With PBEsol, we obtain for substitutional Pb on the Au site (next to 9 Au and 3 Sn) in zeta′-Au5Sn (site fraction 1/20) an a-axis lattice constant of 5.242 angstrom, a c-axis lattice parameter of 14.07 angstrom, a ⟨d_NN⟩ (dopant site, 12-fold coordination) of 3.102 angstrom and a relative change in mean atomic volume of 4.080 %. Calculations on substitutional Pb on the Ga site in V3Mn4Ga [Pmmm, No. 47] (site fraction 1/4) with r2SCAN (remark: doubtful) yield an a-axis lattice constant of 3.105 angstrom, a lattice parameter b of 4.286 angstrom, a c-axis lattice parameter of 8.547 angstrom, a ⟨d_NN⟩ (dopant site, 14-fold coordination) of 2.894 angstrom and a relative change in mean atomic volume of 4.773 %.